Task: estimate the r2SCAN ΔSCF on r2SCAN+rVV10 geometries result for an F atom (in C5H2F6O2; bonded to C; F-C 1.34 Å; one of 3 alike) of reacted hexafluoroacetylacetone (enol) (inserted into a surface Si-Si bond) on 2×1-reconstructed Si(100) slab with both atoms of every dimer singly F-terminated (coverage 0.85 per nm²) (remark: its lab check passed, but had no case like this; other products may be lower).
Answer: core-level F 1s binding energy (from the vacuum level of the adsorbate-free surface, calibrated to one measured line) 693.11 eV

Q: What does DD-PBE0 on HSE06 geometries give for the Si self-interstitial (Si_i) in zincblende silicon carbide (3C polytype, charge +2, spin 1, about C3v symmetry, nucleus: Si with 4 C at 1.81 to 2.00 Å and 1 Si at 2.40 Å, 2.4 Å from the atom with the most spin, mean of 3 alike) (remark: the ground state is unsure; the cell is far too small for this state; the isotropic part lacks core polarization)?
A: The isotropic ²⁹Si hyperfine coupling a is -3.94 MHz and the axial ²⁹Si hyperfine coupling b (A∥ = a + 2b) is -1.75 MHz.

Q: What does rev-vdW-DF2//r2SCAN+rVV10 give for the reaction O-H* + O-AlMe2* → (O)2AlMe* + CH4 (later ligand exchange; following O-H* + AlMe3 → O-AlMe2* + CH4; the grafted Al is bonded to two O and one OH of the surface) on hydroxylated monoclinic HfO2(001), with 7.6 bridging OH per nm² (1.06 nm² cell) (remark: r2SCAN+rVV10 missed its lab check on barriers)?
A: The activation barrier is 0.63 eV.

Task: estimate the r2SCAN result for Ti on Si's site near the interface of SiO2 on the polar faces of 4H-SiC (1.3 Å into the 4H-SiC from interface 2, the C face, (000-1), of 4H-SiC against SiO2, at a site bonded to 4 C) (remark: one site in one model; includes a wider rearrangement of the stack; its depth differs with its charge).
Answer: effective correlation energy U (charge -1) -1.08 eV